First-principles data

| Formula | System | Theory | Remark | Shortest bond length O-Al [Å] | Longest bond length O-Al [Å] | Bond length O-Al (to the adsorbate) [Å] |
|---|---|---|---|---|---|---|
| OH-terminated α-Al2O3(1-102) with terminal and bridging OH densities of 4.1 and 4.1 nm⁻², respectively | surface O atom (bonded to 3 Al, and to Al of the adsorbate; 1.2 Å below the adsorbate-free surface's top heavy atom) beside reacted AlMe3 (split into C2H6Al (on Al and O) and CH3 (on Al)), surface coverage 0.82 nm⁻² | r2SCAN+rVV10 | other products may be lower | 1.93 | 2.02 | 1.83 |